First-principles data

Formula & Symmetry & Method & Remark & Enthalpy of mixing ΔH_mix from the Cmmm end members Sr3SnTi2O9 and Sr3SnHf2O9 [meV/atom] \\
\hline
Sr3SnHfTiO9 & Amm2, no. 38 & DFT-PBE & doubtful: it includes the strain energy of another functional's geometry & 2.266 \\